First-principles data

r2SCAN on r2SCAN+rVV10 geometries run on SiO2(101) (α-cristobalite, single SiOH: 4.9 nm⁻²), intact adsorbed PO(OMe)3, coverage 0.61 per nm² finished: vacuum level (VL) shift due to the adsorbate, referenced to the adsorbate-free surface = -0.54 eV